We ran PET-OMat-S (machine-learned potential) on trigonal Sn2CuAu (P-3m1, trigonal) and found that its elastic constant C44 is 32.04 GPa.